Calculations on Ni4Ga3Al (Cm) (no spin) with r2SCAN yield a mean atomic volume of 13.2 Å3/atom. Calculations on Ca3Ga(BO3)3 (R-3) with HSE06 yield a calculated direct gap Eg^dir of 6.59 eV and a calculated SOC-corrected band gap of 6.56 eV. With r2SCAN, we obtain for CaY2BeO5 (No. 62) a density of 5.08 g/cm³, an E_compound − E_competing phases of 97 meV/atom and an E_coh per atom of 6.58 eV per atom. Calculations on L12 FePt3 with r2SCAN yield a modulus of rigidity (G) of 96 GPa and an E-modulus of 254 GPa. Calculations on VPt4 (I4/m) with r2SCAN yield a mean atomic volume of 14.8 Å3/atom. With r²SCAN+rVV10, we obtain for BaSn3S4 (No. 166) a bulk modulus B of 57 GPa. With r2SCAN, we obtain for the (112) surface of BaAu2Cd5 (Immm) a γ_surf of 0.65 J m-2. Calculations on CuZn2AlSe4 (No. 8) with r2SCAN yield a modulus of rigidity (G) of 29 GPa and an E-modulus of 77 GPa.